Calculated properties

- trigonal ordered Cd₀.₂₅Zn₀.₇₅S₀.₇₅Te₀.₂₅ in P3m1, no. 156, at 0.5 GPa: DFT-r2SCAN volume 23 Å³ per atom
- cubic Ca₆ZrSe₈ (calcium zirconium selenide) in Fm3̄m, no. 225: PBEsol0 computed smallest direct gap 3.147 eV
- rhombohedral Zn₇S₂Se₃Te₂ in R3m, no. 160: DFT-r2SCAN (remark: without LO-TO splitting) top optical phonon 327 cm⁻¹
- rhombohedral CuSbF₆ in R3̄, no. 148: DFT-r2SCAN net moment 0.0 μB per atom
- NiPt5Fe2 in I4/mmm, -3.6% biaxial strain in the (001) plane: DFT-PBEsol lowest optical phonon at the zone centre (negative if imaginary) 54.02 cm⁻¹
- tetragonal Pd₅AgSe (palladium silver selenide) in P4/mmm, no. 123: DFT-PBEsol lowest optical phonon at the zone centre (negative if imaginary) 90.69 cm⁻¹, resistivity from phonons at 300 K (in the basal plane) 11.99 μΩ cm, resistivity from phonons at 300 K (along c) 8.982 μΩ cm, electron-phonon coupling constant λ 0.191, electrons' mean free path at 300 K 13.89 nm
- LaPdNiZn in R3m: DFT-r2SCAN (remark: without LO-TO splitting) top optical phonon 220 cm⁻¹
- TiGe2 in I4/mmm, on the lattice of WGe2: DFT-HSE06 computed band gap 0.0 eV [observed: unstrained TiGe2 (Fddd): band gap 0 eV (metallic, no gap)]
- hexagonal Pd₂AsTe in P6̄m2, no. 187: HISS computed band gap 0.0 eV
- orthorhombic Be₂HgSSe₂ in Cmc2₁, no. 36: DFT-PBEsol static permittivity 11
- AlTaO4 in I41md: DFT-r2SCAN density 7.301 g/cm³, mean distance to the nearest neighbour 1.904 Å, lattice constant a 6.468 Å, lattice constant c 5.914 Å, mean distance from the Al site to its 6 nearest neighbours 1.928 Å [observed: AlTaO4 (alumotantite, Pbcn): density 7.47 g/cm³]
- GeSi2 in I41/amd: DFT-r2SCAN lattice constant a 3.898 Å, lattice constant c 16.49 Å, density 3.416 g/cm³, mean distance to the nearest neighbour 2.372 Å, shortest distance from Si to its first shell of neighbours 2.360 Å, longest distance from Si to its first shell of neighbours 2.397 Å
- rhombohedral Al₇P₂As₄Sb in R3m, no. 160: DFT-HSE06 computed smallest direct gap 1.531 eV, hole mass (harmonic mean over directions) 0.295 m_e
- 10H-ZnS: r2SCAN+D3(BJ)-ATM static permittivity 8 [observed: ZnS (zincblende, F-43m): static permittivity 7.9 (at 400 MHz)]
- Ti4V2C3 in P31m: DFT-HSE06 lowest optical phonon at the zone centre (negative if imaginary) 165.2 cm⁻¹
- rhombohedral BaRh₂As (barium rhodium arsenide) in R3̄m, no. 166, on the lattice of BaRh2Sb: DFT-r2SCAN (remark: without LO-TO splitting) top optical phonon 151 cm⁻¹
- SrNiSi in P4/nmm, +1% biaxial strain in the (001) plane: DFT-HSE06 volume 24 Å³ per atom
- cubic intermetallic Mg₄LaY in F4̄3m, no. 216: DFT-r2SCAN lowest optical phonon at the zone centre (negative if imaginary) 78.37 cm⁻¹
- trigonal intermetallic Ag₄CuIn in P3m1, no. 156: PBEsol+D3(BJ) density of states within about 0.2 eV of the Fermi level 0.268 states/eV per atom
- monoclinic ordered Si₀.₅Sn₀.₅ in Cm, no. 8: DFT-HSE06 density of states within about 0.2 eV of the Fermi level 0.359 states/eV per atom
- hexagonal CsZnAs (cesium zinc arsenide) in P6₃/mmc, no. 194: GAM volume 34 Å³ per atom
- tetragonal intermetallic AgNiGaAl in P4mm, no. 99: DFT-PBEsol volume 14 Å³ per atom
- LuAlO3 in P21/m: DFT-HSE06 computed smallest direct gap 6.029 eV
- Al2PAs in R3m, +2.25% biaxial strain in the (0001) plane: DFT (LDA) computed smallest direct gap 1.709 eV
- triclinic Cd₂Mg₃ZnTe₆ (cadmium magnesium zinc telluride) in P1, no. 1: DFT-PBEsol density 4.784 g/cm³, mean distance to the nearest neighbour 2.722 Å, lattice constant a 7.823 Å, lattice constant b 7.825 Å, lattice constant c 7.827 Å, mean distance from Zn to its 4 nearest neighbours 2.648 Å
- trigonal HfPtSe₃Te in P3m1, no. 156, -0.75% biaxial strain in the (0001) plane: HSE06+D3(BJ) computed band gap 0.0 eV
- V3Mn2Pd in P4/mmm: DFT-PBEsol density of states within about 0.4 eV of the Fermi level 0.786 states/eV per atom, highest zone-centre vibration of the computed cell 352.6 cm⁻¹
- orthorhombic intermetallic HfZrCo₂Zn in Imm2, no. 44, +2.25% uniaxial strain along [010]: DFT-r2SCAN lattice constant a 3.992 Å, lattice constant b 5.295 Å, lattice constant c 7.356 Å, density 9.676 g/cm³, mean distance to the nearest neighbour 2.481 Å, shortest distance from Hf to its first shell of neighbours 2.624 Å
- rhombohedral intermetallic Mg₄RhPd₂Au in R3̄m, no. 166, +1% uniaxial strain along [0001]: DFT-r2SCAN lattice constant a 4.459 Å, lattice constant c 22.14 Å, density 7.973 g/cm³, mean distance to the nearest neighbour 2.709 Å, shortest distance from Rh to its first shell of neighbours 2.694 Å, longest distance from Rh to its first shell of neighbours 2.714 Å
- trigonal Hf₂ZrSeTe₅ in P3m1, no. 156, at 8 GPa: HSE06+D3(BJ) computed band gap 0.0 eV
- Y3Sc2In2N7 in I4/mmm: HSE12s computed band gap 1.4 eV
- rhombohedral intermetallic Ti₃Mo₃PtAl in R3, no. 146: DFT-PBEsol volume 15 Å³ per atom